First-principles data

Calculations on a two-dimensional (2D) nanosheet of indium(II) selenide (under an in-plane biaxial strain of +0.5%) with HSE yield an IP of 6.43 eV. Calculations on Al$_2$AsP [R3m, no. 160] with SevenNet-0+D3(BJ) (machine-learned potential) (remark: without LO-TO splitting) yield a top zone-centre optical mode of 407 cm⁻¹. With TPSS, we obtain for AgInLi$_4$Si$_2$ [R$\bar{3}$m, no. 166] (remark: doubtful: it includes the strain energy of another functional's geometry) a heat of formation of -0.11 eV per atom. Calculations on Lu$_2$MgO$_4$ [I4/mmm, no. 139] (at 3 GPa) with GGA-PBE (remark: doubtful) yield a wavenumber of the lowest-lying optical phonon at the Brillouin zone centre (negative if imaginary) of -169.1 cm⁻¹. With GGA-PBE, we obtain for HfO$_9$Pb$_3$Sn$_2$ [P4/mmm, no. 123] (at 10 GPa) a volume of 13.4 Å³ per atom. Calculations on La2CoNi [R3m] with rev-vdW-DF2 yield a volume of 25.4 Å³ per atom. Calculations on MgY2C2 [P-6m2] with GGA-PBEsol (remark: doubtful) yield a density of states within about 0.2 eV of the Fermi energy of 0.123 states/eV per atom. Calculations on BiGaMn$_6$ [P$\bar{6}$m2, no. 187] with r²SCAN+rVV10 (remark: doubtful: it includes the strain energy of another functional's geometry) yield a heat of formation of 0.24 eV per atom. Calculations on fluorite-type cobalt disilicide [Fm$\bar{3}$m, no. 225] (+2.4% (001) biaxial strain, out-of-plane dimension fixed) with GGA-PBE yield a density of states within about 0.2 eV of the Fermi energy of 0.375 states/eV per atom, an average Fermi velocity of 6.998 10⁵ m/s, a strain energy per atom of 16.41 meV atom⁻¹ and a mean in-plane stress σ$_∥$ (positive = tensile) of 8.163 GPa. Experiment gives MgO2 (Pa-3) a formation enthalpy of -148.9 kcal/mol (298 K). Calculations on magnesium dioxide [P4$_2$/mnm, no. 136] with RPBE yield a heat of formation of -0.75 eV per atom. Measurements on unstrained SiC (cubic, F-43m) find a smallest direct gap of 6.0 eV (300 K). With GGA-PBEsol, we obtain for carborundum [P3m1, no. 156] ((10$\bar{1}$0) biaxial strain, ε = -2.4%) a computed E$_g$ (direct) of 2.636 eV. With vdW-DF-cx, we obtain for LaYSc2O6 [Cm] (+1% biaxial strain in the (001) plane) a m$_h$* (harmonic average over directions) of 1.691 m₀.